First-principles data

tungsten disulfide, 2D slab | WC | softest optical mode frequency at q = 0 (negative if unstable) 292.7 cm-1
tetragonal LaO₆Pb₂Ta [I4/m, No. 87] | MACE-MPA-0 (machine-learned potential) | softest optical mode frequency at q = 0 (negative if unstable) -118.8 cm-1
Co2AlGa2 [P-3m1] | MACE-MPA-0 (machine-learned potential) | softest optical mode frequency at q = 0 (negative if unstable) 130.1 cm-1
rhombohedral Br₆CaLi₂Mg [R3, No. 146] | SevenNet-l3i5 (machine-learned potential) | softest optical mode frequency at q = 0 (negative if unstable) 53.65 cm-1
tetragonal CHfN₃Ti₃ [P4/mmm, No. 123] | DFT (PBEsol) | softest optical mode frequency at q = 0 (negative if unstable) 201.3 cm-1
rhombohedral Ni₃Pd₃Pt₂ [R3m, No. 160] | PET-OMat-S (machine-learned potential) | softest optical mode frequency at q = 0 (negative if unstable) 35.26 cm-1
α-magnesium pyrovanadate, -2% uniaxial strain along [010] | DFT (PBEsol) | softest optical mode frequency at q = 0 (negative if unstable) 109.1 cm-1
orthorhombic BrCu₃I₂ [Imm2, No. 44] | r2SCAN meta-GGA | softest optical mode frequency at q = 0 (negative if unstable) 41.28 cm-1